Computed values

We ran r²SCAN+rVV10 on cubic TiN(100)/hexagonal GaS(0001) and found that its shortest film–substrate distance is 2.79 angstrom and its interface dipole barrier is -1.09 eV.
We ran r²SCAN+rVV10 on Fm-3m NdSb(100) on R-3m CuInO2(01-12) and found that its shortest film–substrate distance is 2.50 angstrom and its interface dipole barrier is -0.198 eV.
When Fm-3m Co2MnSi(111) on P4/nmm BaHI(001) is calculated with r²SCAN+rVV10, the shortest film–substrate distance is 2.64 angstrom.
When Fm-3m VN(100) on Im-3m Fe(100) is calculated with r²SCAN+rVV10, the shortest film–substrate distance is 1.92 angstrom and the contact potential difference Φ(VN) − Φ(Fe) is -0.0676 eV.
When trigonal Sb2Te(0001)/chalcopyrite CaGeN2(110) is calculated with r²SCAN+rVV10, the shortest film–substrate distance is 2.04 angstrom and the interface dipole barrier is 1.23 eV.
When hexagonal ScAl3C3(0001)/cubic C(111) is calculated with r²SCAN+rVV10, the shortest film–substrate distance is 2.22 angstrom.
When cubic NiAl(111)/rhombohedral RbLuO2(0001) is calculated with r²SCAN+rVV10, the shortest film–substrate distance is 3.43 angstrom and the interface dipole barrier is 2.99 eV.
When cubic NiAl(110)/monoclinic GdNbO4(010), lattice match 2 is calculated with r²SCAN+rVV10, the shortest film–substrate distance is 1.89 angstrom and the interface dipole barrier is 1.16 eV.